Computed values

DFT (r2SCAN) run on GeIrO₃ (No. 6) finished: maximum local magnetic moment = 0.31 μ_B, modulus of the electron spin polarization P(EF) = 17 %
hybrid DFT (HSE06) run on Cd₃In₂S₆ (No. 146) finished: computed min. direct gap = 2.28 eV
DFT (r2SCAN) run on Cu₅ScO₄ (No. 14) finished: density ρ = 5.54 g/cm^3, formation energy ΔEcp relative to the most competing phases = 59 meV per atom, cohesive energy of the solid = 4.78 eV per atom
DFT (r2SCAN) run on B₂₉P (No. 1), ISPIN = 1 finished: density ρ = 2.47 g/cm^3, cohesive energy of the solid = 6.10 eV per atom
DFT (r2SCAN) run on W₄Si₃ (No. 99) finished: density ρ = 13.61 g/cm^3, formation energy ΔEcp relative to the most competing phases = 3 meV per atom, cohesive energy of the solid = 6.75 eV per atom, density of states at the Fermi energy = 0.25 per eV per atom
r2SCAN, Reuss's bound at 300 K run on Ir₂OsO₆ (No. 136) finished: Reuss bulk modulus KR at 300 K (r2SCAN) = 284.7 GPa
PBEsol+DMFT at 600 K with a fixed double counting, paramagnetic run on Sr4Ti3VN8 (P4mm), double counting: fixed, bands: pbesol, kelvin: 600 finished: DMFT gap in the paramagnetic phase = 0.0 eV, correlation-induced mass enhancement calculated with DMFT = 3.00, Sommerfeld coefficient γ per formula unit from DMFT = 23.7 mJ/(mol K²), DMFT long-time local moment along one axis in the paramagnetic state, maximum over sites = 0.71 μ_B, largest single-axis instantaneous local moment from dynamical mean-field theory = 1.69 μ_B
r2SCAN+U run on Fe₆In₇GaO₂₁ (No. 176) finished: stabilisation energy of spiral magnetic order with respect to the lowest-energy collinear order = 4.3 meV per magnetic atom, spin-spiral twist rate q = 272 ° per nm, modulation period of the spiral spin structure = 13 Å, angle away from parallel or antiparallel alignment for the spiral's nearest rotating spins = 87 deg
hybrid DFT (HSE06) run on Rb₃TlI₄ (No. 166) finished: computed min. direct gap = 4.08 eV
r2SCAN+U run on FeInMoO₆ (No. 4) finished: maximum local magnetic moment = 3.89 μ_B, μ0M = 0.00 T, energy advantage of parallel spin alignment over the best alternative arrangement = -159 meV per magnetic atom
HSEsol run on BaMg₂P₂ (No. 62) finished: atomic volume = 23.7 A^3/atom
DFT (r2SCAN) run on Ba₃B₁₉O₇ (No. 31) finished: enthalpy of formation = -1.38 eV per atom
DFT (r2SCAN) run on TiWN2 (Imm2) finished: net magnetic moment μ = 0.00 Bohr magnetons per atom
r2SCAN+U run on Cu₂ZnO₄ (No. 227) finished: rigidity modulus = 69 GPa, modulus of elasticity in tension = 185 GPa
DFT (r2SCAN) run on CaNiAu5As3 (P21/c) finished: net magnetic moment μ = 0.00 Bohr magnetons per atom
DFT (r2SCAN) run on Ca₂WAl (No. 51) finished: net magnetic moment μ = 0.00 Bohr magnetons per atom